Calculated properties

Q: What does r2SCAN+U give for spinel Cu2GeO4?
A: The stabilization energy of the most stable spin configuration found, collinear or not, relative to the trial's own configuration is 0.0 meV per magnetic atom, the frozen-geometry noncollinear (NCL) energy gain is 0.0 meV per magnetic atom, the energy gain of noncollinear order over the lowest collinear state is 0.0 meV per magnetic atom, the E(lowest coplanar or collinear) − E(noncoplanar) is 0.0 meV per magnetic atom, the stabilization energy of the lowest collinear or noncollinear state relative to the ferromagnet is 13 meV per magnetic atom and the net magnetization μ₀M with unconstrained spin directions is 0.00 T.

Q: What does r2SCAN+U give for LiFe3Mo2O8 (space group C2/m)?
A: The stabilization energy of the most stable spin configuration found, collinear or not, relative to the trial's own configuration is 11.1 meV per magnetic atom, the frozen-geometry noncollinear (NCL) energy gain is 16.6 meV per magnetic atom, the spin-spin angle θ_ij of the nearest noncollinear pair is 124 °, the energy gain of noncollinear order over the lowest collinear state is 11.1 meV per magnetic atom, the E(lowest coplanar or collinear) − E(noncoplanar) is 0.0 meV per magnetic atom and the stabilization energy of the lowest collinear or noncollinear state relative to the ferromagnet is 286 meV per magnetic atom.

Q: What does r2SCAN+rVV10 give for Bi2Fe3O7 (space group P21)?
A: The stabilization energy of the most stable spin configuration found, collinear or not, relative to the trial's own configuration is 0.0 meV per magnetic atom, the frozen-geometry noncollinear (NCL) energy gain is 0.0 meV per magnetic atom, the energy gain of noncollinear order over the lowest collinear state is 0.0 meV per magnetic atom, the E(lowest coplanar or collinear) − E(noncoplanar) is 0.0 meV per magnetic atom, the stabilization energy of the lowest collinear or noncollinear state relative to the ferromagnet is 185 meV per magnetic atom and the net magnetization μ₀M with unconstrained spin directions is 0.00 T.

Task: estimate the r2SCAN+U result for gamma-copper pyrovanadate.
Answer: stabilization energy of the most stable spin configuration found, collinear or not, relative to the trial's own configuration 0.0 meV per magnetic atom, frozen-geometry noncollinear (NCL) energy gain 0.0 meV per magnetic atom, energy gain of noncollinear order over the lowest collinear state 0.0 meV per magnetic atom, E(lowest coplanar or collinear) − E(noncoplanar) 0.0 meV per magnetic atom, stabilization energy of the lowest collinear or noncollinear state relative to the ferromagnet 4 meV per magnetic atom and net magnetization μ₀M with unconstrained spin directions 0.00 T

Task: estimate the r2SCAN result for MnN2W (space group R3m).
Answer: stabilization energy of the most stable spin configuration found, collinear or not, relative to the trial's own configuration 9.3 meV per magnetic atom, frozen-geometry noncollinear (NCL) energy gain 30.9 meV per magnetic atom, spin-spin angle θ_ij of the nearest noncollinear pair 120 °, energy gain of noncollinear order over the lowest collinear state 9.3 meV per magnetic atom, E(lowest coplanar or collinear) − E(noncoplanar) 0.0 meV per magnetic atom and stabilization energy of the lowest collinear or noncollinear state relative to the ferromagnet 366 meV per magnetic atom

Task: estimate the r2SCAN+U result for Cu3O4Sr (space group Pm-3n).
Answer: stabilization energy of the most stable spin configuration found, collinear or not, relative to the trial's own configuration 0.0 meV per magnetic atom, frozen-geometry noncollinear (NCL) energy gain 1.3 meV per magnetic atom, energy gain of noncollinear order over the lowest collinear state 0.0 meV per magnetic atom, E(lowest coplanar or collinear) − E(noncoplanar) 0.0 meV per magnetic atom, stabilization energy of the lowest collinear or noncollinear state relative to the ferromagnet 69 meV per magnetic atom and net magnetization μ₀M with unconstrained spin directions 0.00 T

Q: What does r2SCAN+rVV10 give for bismuth manganite (BiMnO3) (space group P63cm)?
A: The stabilization energy of the most stable spin configuration found, collinear or not, relative to the trial's own configuration is 4.4 meV per magnetic atom, the frozen-geometry noncollinear (NCL) energy gain is 4.4 meV per magnetic atom, the spin-spin angle θ_ij of the nearest noncollinear pair is 120 °, the energy gain of noncollinear order over the lowest collinear state is 4.4 meV per magnetic atom, the E(lowest coplanar or collinear) − E(noncoplanar) is 0.0 meV per magnetic atom and the stabilization energy of the lowest collinear or noncollinear state relative to the ferromagnet is 37 meV per magnetic atom.

Q: What does r2SCAN+U give for LiMoO2 (space group R-3m)?
A: The stabilization energy of the most stable spin configuration found, collinear or not, relative to the trial's own configuration is 0.0 meV per magnetic atom, the frozen-geometry noncollinear (NCL) energy gain is 13.8 meV per magnetic atom, the energy gain of noncollinear order over the lowest collinear state is 0.0 meV per magnetic atom, the E(lowest coplanar or collinear) − E(noncoplanar) is 0.0 meV per magnetic atom, the stabilization energy of the lowest collinear or noncollinear state relative to the ferromagnet is 228 meV per magnetic atom and the net magnetization μ₀M with unconstrained spin directions is 0.00 T.

Task: estimate the r2SCAN result for LaO3 (space group Cmcm).
Answer: stabilization energy of the most stable spin configuration found, collinear or not, relative to the trial's own configuration 0.0 meV per magnetic atom, frozen-geometry noncollinear (NCL) energy gain 0.0 meV per magnetic atom, energy gain of noncollinear order over the lowest collinear state 0.0 meV per magnetic atom, E(lowest coplanar or collinear) − E(noncoplanar) 0.0 meV per magnetic atom, stabilization energy of the lowest collinear or noncollinear state relative to the ferromagnet 1 meV per magnetic atom and net magnetization μ₀M with unconstrained spin directions 0.00 T

Q: What does r2SCAN+U give for spinel cobalt ferrite (space group Fd-3m)?
A: The stabilization energy of the most stable spin configuration found, collinear or not, relative to the trial's own configuration is 0.0 meV per magnetic atom, the frozen-geometry noncollinear (NCL) energy gain is 0.0 meV per magnetic atom, the energy gain of noncollinear order over the lowest collinear state is 0.0 meV per magnetic atom, the E(lowest coplanar or collinear) − E(noncoplanar) is 0.0 meV per magnetic atom, the stabilization energy of the lowest collinear or noncollinear state relative to the ferromagnet is 93 meV per magnetic atom and the net magnetization μ₀M with unconstrained spin directions is 1.08 T.

Q: What does r2SCAN+U give for Fe4O5 (space group Cmcm)?
A: The stabilization energy of the most stable spin configuration found, collinear or not, relative to the trial's own configuration is 0.5 meV per magnetic atom, the frozen-geometry noncollinear (NCL) energy gain is 0.5 meV per magnetic atom, the spin-spin angle θ_ij of the nearest noncollinear pair is 32 °, the energy gain of noncollinear order over the lowest collinear state is 0.5 meV per magnetic atom, the E(lowest coplanar or collinear) − E(noncoplanar) is 0.0 meV per magnetic atom and the stabilization energy of the lowest collinear or noncollinear state relative to the ferromagnet is 93 meV per magnetic atom.

Q: What does r2SCAN+U give for Cu2FeO7RhSc2 (space group R3m)?
A: The stabilization energy of the most stable spin configuration found, collinear or not, relative to the trial's own configuration is 20.2 meV per magnetic atom, the frozen-geometry noncollinear (NCL) energy gain is 23.3 meV per magnetic atom, the spin-spin angle θ_ij of the nearest noncollinear pair is 120 °, the energy gain of noncollinear order over the lowest collinear state is 20.2 meV per magnetic atom, the E(lowest coplanar or collinear) − E(noncoplanar) is 0.0 meV per magnetic atom and the stabilization energy of the lowest collinear or noncollinear state relative to the ferromagnet is 280 meV per magnetic atom.

Q: What does r2SCAN+U give for F6MnPd (space group R-3)?
A: The stabilization energy of the most stable spin configuration found, collinear or not, relative to the trial's own configuration is 0.0 meV per magnetic atom, the frozen-geometry noncollinear (NCL) energy gain is 0.5 meV per magnetic atom, the energy gain of noncollinear order over the lowest collinear state is 0.0 meV per magnetic atom, the E(lowest coplanar or collinear) − E(noncoplanar) is 0.0 meV per magnetic atom, the stabilization energy of the lowest collinear or noncollinear state relative to the ferromagnet is 1 meV per magnetic atom and the net magnetization μ₀M with unconstrained spin directions is 0.00 T.

Task: estimate the r2SCAN+U result for LiCa2Cu4FeO8 (space group P-4m2).
Answer: stabilization energy of the most stable spin configuration found, collinear or not, relative to the trial's own configuration 0.0 meV per magnetic atom, frozen-geometry noncollinear (NCL) energy gain 0.0 meV per magnetic atom, energy gain of noncollinear order over the lowest collinear state 0.0 meV per magnetic atom, E(lowest coplanar or collinear) − E(noncoplanar) 0.0 meV per magnetic atom, stabilization energy of the lowest collinear or noncollinear state relative to the ferromagnet 32 meV per magnetic atom and net magnetization μ₀M with unconstrained spin directions 0.00 T

Task: estimate the r2SCAN+U result for KMoO2 (space group R-3m).
Answer: stabilization energy of the most stable spin configuration found, collinear or not, relative to the trial's own configuration 0.0 meV per magnetic atom, frozen-geometry noncollinear (NCL) energy gain 8.5 meV per magnetic atom, energy gain of noncollinear order over the lowest collinear state 0.0 meV per magnetic atom, E(lowest coplanar or collinear) − E(noncoplanar) 0.0 meV per magnetic atom, stabilization energy of the lowest collinear or noncollinear state relative to the ferromagnet 61 meV per magnetic atom and net magnetization μ₀M with unconstrained spin directions 0.00 T

Q: What does r2SCAN give for CuMn2NaSe3 (space group Cmcm)?
A: The stabilization energy of the most stable spin configuration found, collinear or not, relative to the trial's own configuration is 9.5 meV per magnetic atom, the frozen-geometry noncollinear (NCL) energy gain is 8.5 meV per magnetic atom, the spin-spin angle θ_ij of the nearest noncollinear pair is 120 °, the energy gain of noncollinear order over the lowest collinear state is 9.3 meV per magnetic atom, the E(lowest coplanar or collinear) − E(noncoplanar) is 0.0 meV per magnetic atom and the stabilization energy of the lowest collinear or noncollinear state relative to the ferromagnet is 99 meV per magnetic atom.

Q: What does r2SCAN+U give for MoO6V3 (space group R3)?
A: The stabilization energy of the most stable spin configuration found, collinear or not, relative to the trial's own configuration is 0.0 meV per magnetic atom, the frozen-geometry noncollinear (NCL) energy gain is 0.0 meV per magnetic atom, the energy gain of noncollinear order over the lowest collinear state is 0.0 meV per magnetic atom, the E(lowest coplanar or collinear) − E(noncoplanar) is 0.0 meV per magnetic atom, the stabilization energy of the lowest collinear or noncollinear state relative to the ferromagnet is 64 meV per magnetic atom and the net magnetization μ₀M with unconstrained spin directions is 0.00 T.

Task: estimate the r2SCAN result for O6RuScSr2 (space group P21/c).
Answer: stabilization energy of the most stable spin configuration found, collinear or not, relative to the trial's own configuration 2.2 meV per magnetic atom, frozen-geometry noncollinear (NCL) energy gain 0.0 meV per magnetic atom, energy gain of noncollinear order over the lowest collinear state 0.0 meV per magnetic atom, E(lowest coplanar or collinear) − E(noncoplanar) 0.0 meV per magnetic atom, stabilization energy of the lowest collinear or noncollinear state relative to the ferromagnet 63 meV per magnetic atom and net magnetization μ₀M with unconstrained spin directions 0.00 T

Q: What does r2SCAN+U give for O12SrTi4V3 (space group C2/m)?
A: The stabilization energy of the most stable spin configuration found, collinear or not, relative to the trial's own configuration is 16.4 meV per magnetic atom, the frozen-geometry noncollinear (NCL) energy gain is 21.5 meV per magnetic atom, the spin-spin angle θ_ij of the nearest noncollinear pair is 127 °, the energy gain of noncollinear order over the lowest collinear state is 3.5 meV per magnetic atom, the E(lowest coplanar or collinear) − E(noncoplanar) is 0.0 meV per magnetic atom and the stabilization energy of the lowest collinear or noncollinear state relative to the ferromagnet is 273 meV per magnetic atom.

Task: estimate the r2SCAN+U result for Co5Cu2O8 (space group P2/m).
Answer: stabilization energy of the most stable spin configuration found, collinear or not, relative to the trial's own configuration 0.0 meV per magnetic atom, frozen-geometry noncollinear (NCL) energy gain 0.0 meV per magnetic atom, energy gain of noncollinear order over the lowest collinear state 0.0 meV per magnetic atom, E(lowest coplanar or collinear) − E(noncoplanar) 0.0 meV per magnetic atom, stabilization energy of the lowest collinear or noncollinear state relative to the ferromagnet 274 meV per magnetic atom and net magnetization μ₀M with unconstrained spin directions 0.00 T

Task: estimate the r2SCAN+U result for AlMo2O12W3 (space group Cmmm).
Answer: stabilization energy of the most stable spin configuration found, collinear or not, relative to the trial's own configuration 1.0 meV per magnetic atom, frozen-geometry noncollinear (NCL) energy gain 1.0 meV per magnetic atom, spin-spin angle θ_ij of the nearest noncollinear pair 144 °, energy gain of noncollinear order over the lowest collinear state 1.0 meV per magnetic atom, E(lowest coplanar or collinear) − E(noncoplanar) 0.0 meV per magnetic atom and stabilization energy of the lowest collinear or noncollinear state relative to the ferromagnet 8 meV per magnetic atom

Q: What does r2SCAN+U give for FeO3Rh (space group P63/mmc)?
A: The stabilization energy of the most stable spin configuration found, collinear or not, relative to the trial's own configuration is 18.0 meV per magnetic atom, the frozen-geometry noncollinear (NCL) energy gain is 22.5 meV per magnetic atom, the spin-spin angle θ_ij of the nearest noncollinear pair is 120 °, the energy gain of noncollinear order over the lowest collinear state is 18.0 meV per magnetic atom, the E(lowest coplanar or collinear) − E(noncoplanar) is 0.0 meV per magnetic atom and the stabilization energy of the lowest collinear or noncollinear state relative to the ferromagnet is 282 meV per magnetic atom.